Calculated properties

optB86b-vdW gives AsPO4 (space group Cmcm, #63) a heat of formation of -1.82 eV atom⁻¹.

r2SCAN+SOC predicts that TaNb2Mo2Rh (space group I4mm, #107) has a heat of formation of -0.26 eV atom⁻¹.

MACE-MPA-0 (machine-learned potential) predicts that YMo2Al4 (space group I4/mmm, #139) has a heat of formation of -0.40 eV atom⁻¹.

DFT (PBEsol) predicts that LaCuOS (lanthanum copper oxysulfide) (space group Cmme, #67) has a heat of formation of -2.08 eV atom⁻¹.

MACE-MPA-0 (machine-learned potential) gives Mn6Al2GaSi3 (space group Immm) a heat of formation of -0.27 eV atom⁻¹.

DFT-LDA gives TaNb3Mo2C3 (space group P3m1) (remark: doubtful: it includes the strain energy of another functional's geometry) a heat of formation of -0.46 eV atom⁻¹.

vdW-DF3-opt1 gives CaWS4 (space group I41/a, #88) a heat of formation of -1.05 eV atom⁻¹.

N12 gives TiNbCN (space group R-3m, #166) (remark: doubtful: it includes the strain energy of another functional's geometry) a heat of formation of -1.03 eV atom⁻¹.

DFT (r2SCAN) predicts that Sr2Zn2Sb2O (space group P63/mmc, #194) has a heat of formation of -1.31 eV atom⁻¹.

DFT (r2SCAN) gives MgTlInZnF6 (space group F-43m, #216) a heat of formation of -2.65 eV atom⁻¹.

DFT (r2SCAN) gives LaIn3Cu4O8 (space group R-3m, #166) a heat of formation of -1.60 eV atom⁻¹.

hybrid DFT (HSE06) predicts that SrCuZnGa2 (space group I-4m2, #119) has a heat of formation of -0.32 eV atom⁻¹.

DFT (r2SCAN) predicts that BaPd2Sn (space group R-3m) has a heat of formation of -0.74 eV atom⁻¹.

DFT (r2SCAN) predicts that W2RuN (space group P-6m2, #187) has a heat of formation of -0.10 eV atom⁻¹.

SOGGA11 gives CaMgPH (space group R-3m, #166) a heat of formation of -0.84 eV atom⁻¹.

DFT (r2SCAN) predicts that Hf2Ti4C3N (space group C2) has a heat of formation of -1.14 eV atom⁻¹.

DFT-LDA predicts that Ga2AlIn2Sb5 (space group R3m) has a heat of formation of -0.09 eV atom⁻¹.

DFT (PBEsol) predicts that HgAlAsSe (space group R3m, #160) has a heat of formation of -0.34 eV atom⁻¹.

r2SCAN+SOC predicts that Sc2BiS4 (space group C2/m) has a heat of formation of -1.58 eV atom⁻¹.

DFT (r2SCAN) predicts that YCu2Sn (space group Fm-3m, #225) has a heat of formation of -0.38 eV atom⁻¹.

PBEsol+D3(BJ) gives Ga3Al3B2Sb8 (space group R3m, #160) (remark: doubtful: it includes the strain energy of another functional's geometry) a heat of formation of 0.17 eV atom⁻¹.

DFT (PBEsol) predicts that Sc4InSiC2 (space group P-6m2, #187) has a heat of formation of -0.60 eV atom⁻¹.

DFT (PBEsol) predicts that ZnPd2In (space group P4/mmm, #123) has a heat of formation of -0.51 eV atom⁻¹.

MACE-MPA-0 (machine-learned potential) predicts that YAuGe (space group P63mc, #186) has a heat of formation of -0.85 eV atom⁻¹.

r2SCAN-L gives Ta8Al2SiGe (space group P422) a heat of formation of -0.33 eV atom⁻¹.

optB88-vdW predicts that Ga2IClBr4 (space group P1, #1) (remark: doubtful: it includes the strain energy of another functional's geometry) has a heat of formation of -1.01 eV atom⁻¹.

r2SCAN+rVV10 predicts that Cd7S2Se3Te2 (space group R3m) has a heat of formation of -0.67 eV atom⁻¹.

DFT (PBEsol) gives Y2O2S (space group C2/c) a heat of formation of -3.20 eV atom⁻¹.

r2SCAN+SOC predicts that Rb3Ag3Sb2 (space group R-3m, #166) has a heat of formation of -0.42 eV atom⁻¹.

PET-OMAD-S (machine-learned potential) gives BeInAlSe4 (space group I-4, #82) a heat of formation of -0.70 eV atom⁻¹.

hybrid DFT (HSE06) predicts that α-BaZrP2O8 (space group C2/m, #12) has a heat of formation of -2.99 eV atom⁻¹.

SevenNet-0 (machine-learned potential) gives RuPd5 (space group P-62m, #189) a heat of formation of 0.15 eV atom⁻¹.